DFT results

[r2SCAN+rVV10] stepped silicon (001)-(2×1) surface, rebonded SB edge structure, all other surface sites capped by H, reaction SiH2CH3* + H* → SiH2* + CH4(g) (elimination from an adsorbed fragment; the group's CH3 leaves with the other site's H) at two neighbouring rebonded atoms at a step's foot (Si-SiH2CH3 and Si-H), 4.73 nm² cell (remark: not checked against measurements; other bonds change too; the path's product lies well above the lowest): reaction energy (to the separated products) = 1.23 eV, reaction energy (to the adsorbed products, before desorption) = 1.09 eV, desorption energy of the gaseous product = 0.14 eV
[r2SCAN ΔSCF on r2SCAN+rVV10 geometries] O-precovered Ru(0001) (0.25 ML, hcp sites, 2×2), C atom (in C12H9Co2O6; bonded to O and Co, and to Ru of the surface) of reacted dicobalt hexacarbonyl tert-butylacetylene (split into C12H9Co2O6 (on O and Ru) and H (on Ru)), coverage 0.57 per nm² (remark: not checked against measurements; other products may be lower): core-level C 1s binding-energy shift (relative to C bonded to O and Co in gaseous CCTBA, a mean over 6 such atoms, after adding the adsorbate-free surface's work function) = -2.47 eV, initial-state part of the C 1s shift (relative to C bonded to O and Co in gaseous CCTBA, a mean over 6 such atoms, after adding the adsorbate-free surface's work function) = 0.24 eV, final-state (screening) part of the C 1s shift (relative to C bonded to O and Co in gaseous CCTBA, a mean over 6 such atoms, after adding the adsorbate-free surface's work function) = -2.71 eV
[r2SCAN+rVV10] polar orthorhombic (Pca21) HfO2 with Y on 6.25% of the cation sites and Nb on 6.25% of the cation sites, clamped to the polar phase's (001) plane at 0% biaxial strain, in its own lowest orientation, one quasi-random Hf28Y2Nb2O64 cell (remark: not checked against measurements): shortest edge of the pseudocubic cell = 5.030 Å, middle edge of the pseudocubic cell = 5.056 Å, longest edge of the pseudocubic cell = 5.240 Å
[PW6B95-D3(BJ)//ωB97X-D3(BJ)] post-reaction complex for the gas-phase ligand metathesis TaH2Cl3 + AlH3 → TaH3Cl2 + AlH2Cl, singlet (remark: not checked against measurements): enthalpy at 298 K relative to the separated reactants = -168.8 kJ/mol
[HSE] monoclinic ZrO2, chlorine on the oxygen site complexed with tantalum on the zirconium site, in its lowest form at each charge (remark: not checked against measurements): relaxation volume (charge -2, Fermi level at the valence band top) = 8.8 Å³, relaxation volume (charge -2, Fermi level at the conduction band bottom) = 10.0 Å³, slope of the formation energy with tensile biaxial strain in the (001) plane (charge -2, Fermi level at the valence band top) = -402 meV/%, slope of the formation energy with tensile strain under uniaxial stress along [100] (charge -2, Fermi level at the valence band top) = -150 meV/%
[r²SCAN] amorphous In-Ga oxide (In:Ga = 1:2), Ga atom (neighbours O at 1.79, 1.87, 1.99 and 2.24 Å; H at 1.63 Å; nearest metal Ga at 2.80 Å; 1.63 Å from the defect) at an O vacancy holding one H (charge +1; as H on metal; the missing O was bonded to 3 Ga; nearest metals Ga at 1.7 Å, Ga at 1.9 Å, Ga at 2.2 Å, In at 3.2 Å and Ga at 3.7 Å) (remark: such values missed their lab check; a learned potential made the glass; includes a lasting rearrangement of the glass; the sign means little, as η is near 1): quadrupole coupling C_Q of ⁷¹Ga = 20.7 MHz, field-gradient asymmetry η = 0.88
[HISS] a regular Si-N bond near the interface of nitrided SiO2 on the polar faces of 4H-SiC, 1.2 Å into the 4H-SiC from interface 2, the C face, (000-1), of 4H-SiC against nitrided SiO2, total charge 0, reaction: among the atoms of Si-N + H2O, a step that breaks O-H and forms N-H and Si-O (remark: one path at one site in one model; a more direct path may be much lower; not checked against measurements): forward barrier = 0.54 eV, reverse barrier = 0.46 eV
[HSE] hexagonal La2O3, zirconium on the lanthanum site complexed with an oxygen-site vacancy, charge +2, spin 1/2, on the O site with 4 La at a mean 2.39 Å, about C3v symmetry, nucleus: O with 6 La at 2.59 to 2.82 Å, 2.59 Å from the atom with the most spin, mean of 3 alike: net p spin on the atom (in its PAW sphere) = 0.004 electrons
[r²SCAN] CuAl2 (I4/mcm), C16 structure, in tension along [110], other stresses relaxed (remark: past the first instability in r2SCAN): lowest phonon frequency (over a small supercell's wavevectors without the translations, negative if imaginary, at 5% tensile strain) = 1.96 THz, lowest phonon frequency (over a small supercell's wavevectors without the translations, negative if imaginary, at 10% tensile strain) = 1.07 THz
[r2SCAN with semicore states] a-InGaO (In:Ga = 3:1), O atom (bonded to 2 In and 1 Ga at 1.86 to 2.19 Å), defect-free, quenched sample 5 (remark: such values missed their lab check; a learned potential made the glass): quadrupole coupling C_Q of ¹⁷O = 3.94 MHz
[r2SCAN+rVV10] Tb:ZrO2 in the antipolar Pbca phase, 18.8 cation% Tb, with compensating V_O on 4.69% of O sites, stress-free, one quasi-random Zr26Tb6O61 cell (remark: the antipolar phase is strongly distorted; a more distorted form of the stress-free antipolar phase is lower): mean Bader charge of Tb = 2.20 e, mean Bader charge of Zr = 2.68 e, mean Bader charge of O = -1.36 e
[rev-vdW-DF2//r2SCAN+rVV10] pristine Cu(111) surface, reaction AlMe2(OiPr) → AlMe(OiPr)* + Me* (dissociative adsorption), 0.88 nm² cell (remark: r2SCAN+rVV10 missed its lab check on barriers): activation barrier (from the adsorbed state) = 0.40 eV, transition-state energy (relative to the separated reactants) = -0.74 eV, reverse barrier = 0.22 eV, overall barrier (largest rise from any state to a later one) = 0.40 eV
[r2SCAN on r2SCAN+rVV10 geometries] amorphous InGaZnO4 with 6.9 OH groups/nm², surface Ga atom (bonded to 4 O, and to O of the adsorbate; 1.0 Å below the adsorbate-free surface's top heavy atom) beside the adsorbed product of the step O-Ti(OiPr)3* + H2O → O-Ti(OH)(OiPr)2* + iPrOH (earlier: Ti(OiPr)4 binds at O-H and loses OiPr as iPrOH), coverage 0.86 per nm² (remark: one small patch, and a learned potential made the glass; the surface is metastable, as it has a lower form; the product may have lower forms): Bader charge of Ga (ground state) = 1.94 e, Bader charge of Ga (with the core hole, counting its charge) = 2.33 e
[r2SCAN+rVV10] clean bixbyite Y2O3(111) surface, etch step *OH + *OH → *O + H2O(g) (H2O forming from OH and a neighbouring OH; once the site has reacted with 2 HCl), 1.94 nm² cell (remark: not checked against measurements; the initial surface may have a lower form): reaction energy (to the separated products) = 3.52 eV, reaction energy (to the adsorbed products, before desorption) = 2.13 eV
[rev-vdW-DF2//r2SCAN+rVV10] PH3 on GaN(0001) covered by Cl at three-quarters of a monolayer, counted per top Ga atom, coverage 0.95 per nm², reacted: its P on 1 Ga, Cl came loose from the slab, and in the surface 6 Ga-Cl bonds opened and 2 Ga-Cl bonds formed (remark: not checked against measurements; the slab has an unscreened polarization field; other products may be lower): reactive adsorption energy from the gas (negative if exothermic) = -0.37 eV
[r²SCAN] 4H-SiC (P63mc), P on Si's site next to a vacancy of C, on the hexagonal site of Si and the quasi-cubic site of C, net spin 1 μB at charge 0 and 0 μB at charge -1 (remark: such barriers missed their lab check, and real ones can be far lower): classical capture barrier from the configuration-coordinate curves (electron capture at charge 0) = 0.00 eV, Marcus capture barrier (electron capture at charge 0) = 0.00 eV, Marcus capture barrier (hole capture at charge -1) = 1.07 eV
[r2SCAN+rVV10//rev-vdW-DF2] the reaction Co(CO)2(NO)* → Co(CO)2* + NO* on Co(0001) (remark: the same calculation in rev-vdW-DF2 missed its lab check; a ligand is bound by another atom than usual; the top lies below the separated reactants or products): activation barrier from the adsorbed reactant = 0.01 eV
[LAK on r2SCAN geometries] a-InGaZnO (In:Ga:Zn = 1:3:6), O atom (neighbours Ga at 1.86 Å (which has 4 O), Zn at 1.91 Å (4 O), Zn at 2.00 Å (4 O), Zn at 2.14 Å (5 O); 3.31 Å from the defect) at an O vacancy with one H 3.7 Å away (charge -1; as H on metal; the missing O was bonded to 1 Ga and 3 Zn; the metals nearest to the vacant site are Ga at 1.3 Å, Ga at 1.7 Å, Zn at 2.3 Å, Zn at 3.3 Å and Zn at 3.4 Å) (remark: such values missed their lab check; a learned potential made the glass; metals trap two of the electrons, and in HSE06 such forms are almost never as stable as charge +1): quadrupole coupling C_Q of ¹⁷O = 2.08 MHz, field-gradient asymmetry η = 0.67
[GGA-PBEsol] 4-atom Mn cluster on bare W-terminated WC(0001), unreacted with the surface (remark: the same calculation in r2SCAN+rVV10 missed its lab check): energy of the heaped or upright form less the flat-lying form = 1.17 eV
[r²SCAN] Pt2Si (I4/mmm), free-standing 0.41 nm thick (112) film, 2 atomic layers, 300 K, current along [1-10] (remark: not checked against measurements): ballistic conductance per width (Fermi level shifted by -0.2 eV) = 3.30 G₀/nm, ballistic conductance per width (Fermi level shifted by -0.1 eV) = 3.27 G₀/nm, ballistic conductance per width (Fermi level shifted by +0.1 eV) = 3.42 G₀/nm, ballistic conductance per width (Fermi level shifted by +0.2 eV) = 3.29 G₀/nm
[HSE] wurtzite AlN (P63mc), Ni on Al's site, charge -2, spin 1/2, about Cs symmetry, nucleus: Al with 4 N at 1.83 to 1.91 Å, 3.1 Å from the atom with the most spin, mean of 2 alike: quadrupole coupling eQVzz/h of ²⁷Al = -5.50 MHz, field-gradient asymmetry η = 0.09, net spin on the atom (in its Voronoi cell) = 0.003 electrons, net d spin on the atom (in its PAW sphere) = 0.001 electrons
[transition-state theory on r2SCAN+rVV10] amorphous phase of WO3, reaction W-O + H2O → W-OH + H-O of one molecule with one W-O bond, at one 1.83 Å bond picked as typical, with the attacked W bonded to 6 O, and the leaving O to 2 W at an angle of 112° to the bond (remark: not checked against measurements; a learned potential made the glass; other bonds change too; its cells are open ones, with large voids; includes the molecule's move from another atom, where it may react more easily; the attacked bond doesn't fully break; no tunnelling or back reaction): log10 of the prefactor in s⁻¹ (including the zero-point term, 25 °C) = 14.6, log10 of the prefactor in s⁻¹ (including the zero-point term, 400 °C) = 13.9, log10 of the prefactor in s⁻¹ (including the zero-point term, 900 °C) = 13.7
[r2SCAN + harmonic transition-state theory] Ti2N (P4_2/mnm), migration of the sulfur interstitial, at rest S takes a site of N and pushes that atom out, in the fastest direction, along [001] (remark: not checked against measurements; the lowest interstitial has a host atom off its site, which may take a high barrier to reach; in the undisturbed crystal it would dissolve less, bind to vacancies more strongly and perhaps move faster; one saddle of the network is mostly a move of host atoms, with an assumed prefactor; reaching this path from the most stable site may cost more): log10 of the diffusivity in m²/s (100 °C) = -16.2, log10 of the diffusivity in m²/s (400 °C) = -12.2, log10 of the diffusivity in m²/s (800 °C) = -10.3, activation energy of diffusion (Arrhenius slope at 400 °C) = 0.67 eV, log10 of the diffusion prefactor D0 in m²/s (400 °C) = -7.2
[r²SCAN] tetragonal SrTiO3 (I4/mcm), Os on Ti's site, net spin 1 μB at charge +3 and 2 μB at charge +2 (remark: the carrier changes its orbital on the way; depends on the cell's size; may include a distortion of the host itself; from an extrapolated curve; such barriers missed their lab check, and real ones can be far lower): classical capture barrier from the configuration-coordinate curves (electron capture at charge +3) = 0.27 eV